Simulation summary

A neutral Al-on-Sc antisite defect (6-fold site) in monoclinic Sc3AlO6 (space group C2/m) (relative to the pure elements, supercell of 40 atoms) was studied in r²SCAN (remark: doubtful), where its formation energy E_f equals 1.3 eV.
The (100) surface of CaMgPt2Al (space group I-4m2) (6.1 Å film) was studied in GGA-PBEsol, where its surface energy equals 1.2 J m-2.
Within PET-OMat-S (machine-learned potential), tetragonal HfTiCu (space group I4mm) is found to have a bulk modulus B of 115 GPa.
Within PBEsol+DMFT, a Pd atom occupying a Pt lattice site (next to 8 Pt and 4 Y) in tetragonal YMnPt6 (space group P4/mmm) (1/24 substitution) is found to have a maximum PM-phase persistent d-shell moment of 4.058 μB and a maximum short-time (τ = 0) d-shell moment of 4.148 μB.